DFT results

trigonal GaAl3Te2SeS (P3m1) | r²SCAN+rVV10 (remark: doubtful: it includes the strain energy of another functional's geometry) | mixing energy relative to Ga4Te2SeS and Al4Te2SeS in the P3m1 structure -26.66 meV/atom
cubic CaF2, neutral Ca-site vacancy, 24-atom cell | DFT (LDA) | average displacement of first-nearest-neighbor atoms away from the defect site 0.132 Å | maximum change in position of a host atom 0.132 Å
tetragonal Rh2SrGe2 (I4/mmm), (101) facet, 11.8 Å film | DFT-r2SCAN | work function Φ 4.42 eV
tetragonal TiZrS2 (P4mm), (110) facet, 9.8 Å film | RPBE | work function Φ 3.07 eV
triclinic Sn3Se2S4 (P-1) | MACE-MPA-0+D3(BJ) (machine-learned potential) | average volume per atom 23.2 Å3/atom
trigonal Al2NP (P3m1), (11-20) facet, 3.5 Å film | DFT-PBEsol | computed E_gap 2.58 eV
monoclinic Mo3W2Nb (C2/m), (100) facet, 9.5 Å film | DFT-PBEsol | computed E_gap 0.00 eV
trigonal PbSiC2 (P3m1), (11-20) facet, 3.4 Å film | PW91 | E_vac − E_CBM 4.27 eV
tetragonal Pt2Si (I4/mmm), (100) facet, 3.9 Å film | DFT-PBEsol | mean nearest-neighbour distance 2.410 Å | vertical distance between the film's topmost and bottommost nuclei 1.949 Å | minimum atomic pair distance r_min 2.410 Å
CuPt-ordered GaInP2, substitutional Si impurity at the P site (next to 3 Ga and 1 In), under +1.5% of biaxial strain in the (0001) plane ({111} on the underlying cubic axes), 1 in 14 | DFT-PBE | unit-cell edge length a 4.114 Å | unit-cell parameter c 19.84 Å | average bond length at the dopant site (4 nearest neighbors) 2.500 Å | atomic volume change ΔΩ/Ω0 0.292 %
MoWTeSe3, free-standing 2D crystal | optB88-vdW (remark: doubtful) | ionization potential (IP) 5.38 eV
Si2CGe (Pmn21), B substituting for C, 12.5% B | r²SCAN+D3(BJ) | DOS near EF (about ±0.4 eV) 0.079 states/eV per atom